First-principles data

compound & case & functional & remark & anisotropic ¹⁹³Ir hyperfine constant b (A∥ = a + 2b) [MHz] \\
\hline
GaAs & Ir dopant on a Ga site (Ir$_\text{Ga}$), charge 0, spin 1, about Cs symmetry, nucleus: Ir with 4 As at 2.38 to 2.41 Å, part of the defect and with the most spin & PBEsol on HSE06 geometries & transition-metal guests' couplings missed their lab check; the ground state is unsure; the orbital term is left out, and may be large; the isotropic part lacks core polarization & -8.78 \\